Simulation summary

Sr2HgAs2 [Cmc21]; DFT (r2SCAN); formation energy -1.07 eV/atom
Li₆AsP [P6̄m2], m/n superlattice, m = 1, n = 1; DFT-PBEsol (remark: doubtful); mean lattice thermal conductivity at 300 K 2.654 W/(m K); lattice thermal conductivity across the c axis at 300 K 2.784 W/(m K); lattice thermal conductivity along the c axis at 300 K 2.395 W/(m K); mean lattice thermal conductivity at 300 K with a single isotope of each element 2.668 W/(m K)
CsScCdI₆ [P312]; DFT (LDA) (remark: without LO-TO splitting); highest zone-center phonon 228 cm-1
In₂GaPSb₂ [Cm]; hybrid DFT (HSE06); theoretical band gap 0.59 eV